Computed values

Task: estimate the r²SCAN+rVV10 result for the reaction O-H* + ZnEt2 → O-ZnEt* + C2H6 (first ligand exchange) on hydroxylated monoclinic HfO2 (-111) with terminal OH, bridging OH and H2O densities of 2.3, 2.3 and 2.3 nm⁻² respectively (A = 1.31 nm² per surface cell) (remark: other bonds change too).
Answer: length of the new Zn-O bond in the product 1.87 Å

Q: What does HSE give for the H_i-Ca_Al associate in α-Al2O3 (charge -1, spin 1/2, about C1 symmetry, nucleus: O with 4 Al at 1.86 to 1.98 Å and 1 H at 2.06 Å, 2.06 Å from the atom with the most spin, the lower in isotropic coupling's size of 2 such) (remark: this charge is never the stable one)?
A: The isotropic ¹⁷O hyperfine coupling a is -36.9 MHz, the axial ¹⁷O hyperfine coupling b (A∥ = a + 2b) is -8.86 MHz, the quadrupole coupling eQVzz/h of ¹⁷O is 2.37 MHz, the field-gradient asymmetry η is 0.51, the net spin on the atom (in its Voronoi cell) is 0.048 electrons and the net s spin on the atom (in its PAW sphere) is 0.004 electrons.

Task: estimate the r²SCAN+rVV10 result for the removal of one surface atom as CCl4(g) on 4H-SiC(0001), with one H on each top Si atom, after replacing 12.2 H per nm² by Cl (0.98 nm² cell) (remark: not checked against measurements; a rebuilt layer, which a real surface needn't reach; an upper bound; on the hexagonally stacked one of this polytype's two terraces).
Answer: removal energy (at the easiest site found, with any ligands taken from the surface) 11.61 eV

Task: estimate the r²SCAN-D4//rev-vdW-DF2 result for solid Zn(C8H14NO)2 (C8H14NO has SMILES CC([O-])=CC(C)=NC(C)C) (molecular crystal, space group Iba2, 4 formula units per primitive cell) (remark: the same calculation in rev-vdW-DF2 missed its lab check on differences between like compounds; melting and decomposition are ignored; this method overstates metal-organics' vapor pressures, on average over tenfold).
Answer: log10 of the vapor pressure in Pa (25 °C) -3.6, log10 of the vapor pressure in Pa (125 °C) 1.8, log10 of the vapor pressure in Pa (175 °C) 3.6, log10 of the vapor pressure in Pa (225 °C) 5.0 and sublimation temperature at a vapor pressure of 1 Torr 405 K

Q: What does PBEsol on HSE06 geometries give for the Zr_Al-Si_Al associate in wurtzite AlN (P6_3mc) (charge +1, spin 1/2, about C1 symmetry, nucleus: Zr with 5 N at 2.03 to 2.73 Å, part of the defect and with the most spin) (remark: hardly checked against measurements for such a metal; much of the isotropic part may be the PAW potential's error; the isotropic part is numerically unsure by about 3 MHz; the orbital term is left out, and may be large; the isotropic part lacks core polarization)?
A: The isotropic ⁹¹Zr hyperfine coupling a is 54.5 MHz.

Q: What does PBEsol ΔSCF on r²SCAN geometries give for the v_O-Ge_Y associate in cubic Y2O3 (charge -3, on the Y site with 6 O at 2.25 to 2.33 Å, atom: O with 1 Ge at 1.94 Å and 3 Y at 2.20 to 2.30 Å, 1.9 Å from the defect) (remark: such values missed their lab check)?
A: The core-level O 1s binding-energy shift (relative to the perfect crystal) is -0.50 eV.

Task: estimate the r²SCAN+rVV10 result for the ligand transfer F* + Al(C2H5)3 → C2H5* + AlF(C2H5)2, which hands C2H5 to a top In atom (originally bonded to 3 O and 3 F) on fluorinated bixbyite In2O3(111) with 3.4 F/nm² (surface area of 1.78 nm² per cell) (remark: the reagent may bind far more strongly at the surface's O).
Answer: zero-point correction to the activation barrier (from the adsorbed state) -0.02 eV and zero-point correction to the adsorption energy before reaction 0.01 eV

Q: What does binary-encounter-Bethe (BEB) theory on G0W0 levels//ωB97X-D3(BJ) give for gaseous AlH3(py) (name: trihydrido(pyridine)aluminium) (remark: not checked against measurements)?
A: The total electron-impact ionization cross section at 70 eV is 17.2 Å², the total electron-impact ionization cross section at 100 eV is 16.4 Å², the total electron-impact ionization cross section at 200 eV is 12.8 Å², the total electron-impact ionization cross section at 500 eV is 7.38 Å² and the total electron-impact ionization cross section at 1000 eV is 4.45 Å².

Q: What does RPBE on rescaled r²SCAN geometries give for the V_Si–He complex in cubic CoSi2 (Fm-3m) (He in a Si vacancy surrounded by 7 Si and 6 Co, vacancy creation included, He supplied as gas, removed Si to pure Si) (remark: not checked against measurements; a site further from the vacancy may bind it more)?
A: The solution energy (without zero-point energy) is 4.05 eV and the solution energy (with zero-point energy from r2SCAN) is 4.18 eV.

Q: What does HSE06 on r²SCAN geometries give for an In atom (with a share of the trapped electrons; neighbours O at 2.14, 2.18, 2.30 and 2.32 Å; nearest metal Ga at 2.61 Å; 1.52 Å from the defect) at an O vacancy with one H 2.6 Å away (charge -1; as H on metal; the missing O was bonded to 1 In, 1 Ga and 1 Zn; the metals nearest to the vacant site are In at 1.5 Å, Ga at 1.6 Å, Ga at 2.6 Å, Ga at 3.5 Å and Ga at 3.6 Å) in amorphous-phase InGaZnO4 (remark: such values missed their lab check, which had only other elements; a learned potential made the glass; the structure isn't a minimum in HSE06; metals trap two of the electrons, and in HSE06 such forms are almost never as stable as charge +1)?
A: The quadrupole coupling C_Q of ¹¹⁵In is -292 MHz and the field-gradient asymmetry η is 0.53.

Q: What does PBEsol on rescaled r²SCAN geometries give for an unsupported (101) film with a thickness of 1.19 nm, made of tetragonal MoSi2 (I4/mmm) (12-atomic-layer slab, Si-terminated on both sides, unrelaxed spacing of 0.99 Å to the subsurface Mo layer, ordered O adlayer of 7.4 atoms/nm² on the top surface)?
A: The density of states at the Fermi level (per atom of the conductor) is 0.662 states/(eV atom).

Task: estimate the CCSD(T)//ωB97X-D3(BJ) result for the abstraction MoF6(g) + GeH3(g) → MoF5(g) + GeH3F(g) (remark: the same calculation in ωB97M-V missed its lab check on transition metals' reaction enthalpies).
Answer: reaction enthalpy at 298 K -176.8 kJ/mol

Q: What does HSE06 on r²SCAN geometries give for an O atom (bonded to 1 In and 2 Ga at 1.83 to 2.12 Å) (the higher in coupling of 2 such) in a-In-Ga-O (cation ratio In:Ga = 1:5) (melt-quench model no. 7, without defects) (remark: such values missed their lab check; a learned potential made the glass)?
A: The quadrupole coupling C_Q of ¹⁷O is 5.62 MHz.

Q: What does PW6B95-D3(BJ)//ωB97X-D3(BJ) give for the gas-phase protolysis Ru(acac)3 + HI → Ru(acac)2I + Hacac (Hacac: acetylacetone (enol), acac: acetylacetonate) (remark: the same calculation in ωB97M-V missed its lab check on activation energies)?
A: The activation enthalpy at 298 K (from separated reactants, doublet path) is 52.3 kJ/mol.

Task: estimate the ωB97M-V//ωB97X-D3(BJ) result for the gas-phase oxidative addition Cu(hfac) + HI → CuH(hfac)I (hfac: hexafluoroacetylacetonate) (remark: this method missed its lab check on transition metals' reaction enthalpies; a species has a lower, rearranged form; a species is a high-lying triplet, not what would really form).
Answer: reaction enthalpy at 298 K 129.0 kJ/mol, Gibbs energy of reaction at 100 °C and 1 bar 172.4 kJ/mol, Gibbs energy of reaction at 200 °C and 1 bar 184.9 kJ/mol, Gibbs energy of reaction at 300 °C and 1 bar 197.4 kJ/mol and Gibbs energy of reaction at 400 °C and 1 bar 209.9 kJ/mol

Q: What does HSE06 ΔSCF on r²SCAN geometries give for an In atom (with a share of the trapped electrons; neighbours O at 2.13, 2.27, 2.31, 2.46 and 2.53 Å; nearest metal Ga at 2.64 Å; 1.68 Å from the defect) at an O vacancy (charge 0; the missing O was bonded to 2 In and 1 Ga; nearest metals Ga at 1.6 Å, In at 1.7 Å, In at 2.7 Å, In at 2.9 Å and Ga at 3.4 Å) in amorphous In-Ga oxide (In:Ga = 1:2) (remark: not checked against measurements; a learned potential made the glass)?
A: The core-level In 3d binding-energy shift (relative to its element's mean in the defect-free film) is -0.07 eV.

Q: What does ωB97M-V/C-PCM//B3LYP-D4 give for the aqueous reaction CH3C(O)OOH + Si(OH)3(Si(OH)3) → CH3COOH + Si(OH)3(OSi(OH)3) (undissociated species, c = 1 mol/L, pure H2O as implicit solvent only) (remark: checked against only a few measurements)?
A: The Gibbs energy of reaction at 25 °C is -592.9 kJ/mol.

Q: What does r²SCAN give for vacancy-mediated migration of In in trigonal Ta2C (P-3m1) (substitutional on the Ta site, paired with V_Ta) (remark: not checked against measurements)?
A: The solute-vacancy binding energy (positive if they attract) is 1.01 eV.

Q: What does r²SCAN on HSE06 geometries give for the Zn_Ga-Mg_Ga associate in β-Ga2O3 (charge 0, spin 1, on the Ga site with 4 O at a mean 1.84 Å and the Ga site with 6 O at a mean 2.00 Å, about C1 symmetry, nucleus: Ga with 4 O at 1.81 to 1.89 Å, 1.89 Å from the atom with the most spin) (remark: the ground state is unsure; the isotropic part lacks core polarization; in a test radical the isotropic part was over 25% off the all-electron value)?
A: The isotropic ⁶⁹Ga hyperfine coupling a is -38.1 MHz and the axial ⁶⁹Ga hyperfine coupling b (A∥ = a + 2b) is -0.68 MHz.

Q: What does GGA-PBEsol give for the band of the symmetric C-H stretch of CH3 bonded to N (one mode per cell) at the reacting site after the step SiMe3(NMe2) → SiMe3* + NMe2* on bare hexagonal La2O3(0001) (1.2 nm² cell) (remark: not checked against measurements; the product may have lower forms)?
A: The infrared intensity (per cell, field normal to the surface) is 30 km/mol.

Task: estimate the RPBE result for diffusion of the Nb_Ta-v_Ta complex in rock-salt TaC (Fm-3m) (path: the lowest for long-range travel) (remark: not checked against measurements).
Answer: migration barrier 5.19 eV

Q: What does PBEsol on r²SCAN+rVV10 geometries give for an m-HfO2 (-111) slab in vacuum (P21/c, 6 cation layers) (2 H2O per face per 44 Å² cell, 2 Al_Hf and 1 O vacancy, second-layer cation dopants) (remark: not checked against measurements; sensitive to the arrangement of H)?
A: The change on doping in the vacuum-level step (face near the dopants minus far face) is -0.37 eV.

Task: estimate the HISS result for the point defect B_i in cubic BN (F-43m) (net spin moment: 0 μB for charge +1, 1 μB for charge 0, metastable defect configuration for charge +1) (remark: one vibration describes it poorly; such values missed their lab check).
Answer: Huang Rhys factor (charge +1, from the geometry of charge 0) 13, effective phonon energy (charge +1, along the +1/0 configuration coordinate) 98 meV, Huang Rhys factor (charge 0, from the geometry of charge +1) 24 and effective phonon energy (charge 0, along the +1/0 configuration coordinate) 104 meV

Q: What does HISS give for N on O's site near the interface of amorphous Al2O3 on amorphous InGaZnO4 (2.7 Å into the amorphous Al2O3 from interface 1) (remark: one site in one model; a metastable level in HSE06; includes a wider rearrangement of the stack; the same calculation in HSE06 missed its lab check)?
A: The transition level above valence band of amorphous InGaZnO4 (+3/+2) is 2.02 eV, the transition level above valence band of amorphous InGaZnO4 (+2/+1) is 2.70 eV, the transition level above valence band of amorphous InGaZnO4 (+1/0) is 2.39 eV and the transition level above valence band of amorphous InGaZnO4 (0/-1) is 1.89 eV.